First-principles data

| formula | system | functional | remark | transition-state energy referenced to the vapor-phase reactant [eV] |
|---|---|---|---|---|
| reaction RuCp2* → Ru(cyclo[CCHCHCHCH])(Cp)* + H* on Ru(0001) precovered with 7.5 H per nm² | surface cell area 1.59 nm² | rev-vdW-DF2 | this method missed its lab check on clean surfaces' barriers; any barrier to entering the layer is left out | -0.85 |